- Ag₂MnSnBr₆ (No. 148): r2SCAN+U+rVV10 mn* parallel to the (001) plane 1.1 m₀, me*[001] 1.9 m₀
- Zr₅Co₂Au (No. 140): r2SCAN electronic density of states at the Fermi level N(EF) 0.68 per eV per atom